Calculated properties

Calculations on a Sn atom occupying a Pt lattice site (Sn_{Pt}) in In7Pt3 (Im-3m, No. 229) (1 of 12 replaced) with r2SCAN+rVV10 yield an energy of substitution of 2.54 eV.
With LDA, we obtain for Cl substituting for Se (site 3 of 4) in Sn5S6Se4 (Cm) (1 in 8) (remark: doubtful: it includes the strain energy of another functional's geometry) an energy of substitution of -0.96 eV.
Calculations on a Pt atom occupying a Ni lattice site (Pt_{Ni}) in NiPTi (Pnma, No. 62) (1 of 8 replaced) with r2SCAN+rVV10 (remark: doubtful: it includes the strain energy of another functional's geometry) yield an energy of substitution of 0.54 eV.
Calculations on a W atom occupying a Hf lattice site (W_{Hf}) in CoGe2Hf (P4/nmm, No. 129) (1 of 8 replaced) with r2SCAN yield an energy of substitution of 2.58 eV.
With PBEsol, we obtain for a Sn atom occupying a Pd lattice site (Sn_{Pd}) (site 1 of 2) in D022 NbPd3 (1 of 27 replaced) an energy of substitution of 0.11 eV.
Calculations on Sn substituting for Ti (site 2 of 2) in D024 TiPt3 (P63/mmc) (1 in 8) with r2SCAN yield an energy of substitution of 2.23 eV.
Calculations on a Cr atom occupying a Mo lattice site (Cr_{Mo}) (site 2 of 4) in Mo7V (P4/mmm, No. 123) (1 of 28 replaced) with PBEsol yield an energy of substitution of 0.32 eV.
Calculations on a Hf atom occupying a Ta lattice site (Hf_{Ta}) (15-fold site) in CGaTa3 (Cmcm, No. 63) (1 of 18 replaced) with r2SCAN yield an energy of substitution of -0.37 eV.
With PBEsol, we obtain for Ta substituting for Zr in ZrZn3 (Pm-3m) (1 in 8) an energy of substitution of 0.76 eV.
Calculations on a Ti atom occupying a La lattice site (Ti_{La}) in KLaS2 (R-3m, No. 166) (1 of 7 replaced) with r2SCAN+rVV10 yield an energy of substitution of 3.19 eV.
With PET-OMat-S (machine-learned potential), we obtain for a Ni atom occupying a Cu lattice site (Ni_{Cu}) in CuPt6W (P4/mmm, No. 123) (1 of 4 replaced) an energy of substitution of 0.39 eV.
With r2SCAN+rVV10, we obtain for a Sr atom occupying a K lattice site (Sr_{K}) (site 1 of 2) in Cl6K2ScTl (R3, No. 146) (1 of 8 replaced) an energy of substitution of -0.23 eV.
With r2SCAN+rVV10, we obtain for Sb substituting for Se in wurtzite MgSe (P63mc) (1 in 24) (remark: doubtful: it includes the strain energy of another functional's geometry) an energy of substitution of 3.68 eV.
With HSE06, we obtain for a Bi atom occupying an In lattice site (Bi_{In}) in AlIn2Te4 (I-42m, No. 121) (1 of 8 replaced) (remark: doubtful: it relaxed to a cell whose proportions differ from the given one's by over 8%) an energy of substitution of 0.75 eV.
With PBEsol, we obtain for Ni substituting for Cu in YCu2O4 (C2/c) (1 in 8) (remark: doubtful: it relaxed to a cell whose proportions differ from the given one's by over 8%) an energy of substitution of -0.70 eV.
Calculations on a S atom occupying a P lattice site (S_{P}) in BaO8P2Y (P-3m1, No. 164) (1 of 6 replaced) with PBEsol yield an energy of substitution of 0.96 eV.
Calculations on a Ni atom occupying a Ru lattice site (Ni_{Ru}) in MgRu2Sc3 (P4/mmm, No. 123) (1 of 8 replaced) with PBEsol yield an energy of substitution of 0.13 eV.
With LDA, we obtain for a Bi atom occupying a Te lattice site (Bi_{Te}) (site 1 of 3) in HgTe4Zn3 (Pmn2_1, No. 31) (1 of 16 replaced) (remark: doubtful: it includes the strain energy of another functional's geometry) an energy of substitution of 1.61 eV.
Calculations on a Pd atom occupying a Rh lattice site (Pd_{Rh}) in Al4EuRhSi2 (P4/mmm, No. 123) (1 of 4 replaced) with MACE-MPA-0 (machine-learned potential) yield an energy of substitution of 0.45 eV.
Calculations on a vanadium atom occupying a Ga lattice site in SC16 AsGa (1 of 16 replaced) with PBEsol yield an energy of substitution of 1.01 eV.
With r2SCAN+D3(BJ), we obtain for a Cu atom occupying a Pt lattice site (Cu_{Pt}) in PdPtSn4 (P4/mmm, No. 123) (1 of 4 replaced) (remark: doubtful: it includes the strain energy of another functional's geometry) an energy of substitution of 1.57 eV.
Calculations on a N atom occupying a C lattice site (N_{C}) in CGeMn3 (I4/mcm, No. 140) (1 of 8 replaced) with PBEsol (remark: doubtful) yield an energy of substitution of -1.02 eV.
With HSE06, we obtain for a Cd atom occupying an Ag lattice site (Cd_{Ag}) in AgCuIn2Te4 (I-42m, No. 121) (1 of 4 replaced) (remark: doubtful: it includes the strain energy of another functional's geometry) an energy of substitution of 0.27 eV.
With PET-MAD-S 1.6 (machine-learned potential), we obtain for a Si atom occupying a Ge lattice site (Si_{Ge}) in GeNi5Sn (P4/mmm, No. 123) (1 of 4 replaced) an energy of substitution of -0.74 eV.
With r2SCAN, we obtain for a Zr atom occupying a vanadium lattice site (Zr_{V}) in CSV2 (P6_3/mmc, No. 194) (1 of 16 replaced) (remark: doubtful: it includes the strain energy of another functional's geometry) an energy of substitution of -0.72 eV.
Calculations on a Ca atom occupying an Y lattice site (Ca_{Y}) (8-fold site) in Ge3Y5 (P6_3/mcm, No. 193) (1 of 20 replaced) with HSE06 yield an energy of substitution of 0.45 eV.
Calculations on a P atom occupying a Ge lattice site (P_{Ge}) (site 1 of 6) in Ge11Sn (P-4m2, No. 115) (1 of 44 replaced) with optB88-vdW (remark: doubtful: it includes the strain energy of another functional's geometry) yield an energy of substitution of 0.22 eV.
Calculations on an In atom occupying an Al lattice site (In_{Al}) (6-fold site) in Al3Pt2 (P-3m1, No. 164) (1 of 27 replaced) with SCAN (remark: doubtful: it includes the strain energy of another functional's geometry) yield an energy of substitution of 1.81 eV.
Calculations on a Mn atom occupying a Mg lattice site (Mn_{Mg}) in MgPd6Ta (P4/mmm, No. 123) (1 of 4 replaced) with PBEsol yield an energy of substitution of 1.29 eV.
Calculations on a Si atom occupying a Co lattice site (Si_{Co}) in C15 Co2Nb (Fd-3m, No. 227) (1 of 16 replaced) with HSE06 yield an energy of substitution of -3.33 eV.
With HSE06, we obtain for an I atom occupying a Cl lattice site (I_{Cl}) (site 1 of 2) in Ag2Cl6PbSn (R3, No. 146) (1 of 24 replaced) (remark: doubtful: it includes the strain energy of another functional's geometry) an energy of substitution of 0.64 eV.
With r2SCAN, we obtain for a Zr atom occupying a Hf lattice site (Zr_{Hf}) in Ge4HfNi2Ti (P4mm, No. 99) (1 of 4 replaced) an energy of substitution of -0.32 eV.